Calculations on a surface Si atom (bonded to H and 3 Si; 0.9 Å below the adsorbate-free surface's top heavy atom) beside reacted F2 (split into 2 × F (on Si)) on hydrogen-passivated Si(111) surface with one H per outermost Si atom (surface concentration Γ = 0.87 nm⁻²) with r²SCAN+rVV10 (remark: other products may be lower) yield a bond length Si-H of 1.50 Å, a shortest bond length Si-Si of 2.31 Å and a longest bond length Si-Si of 2.33 Å.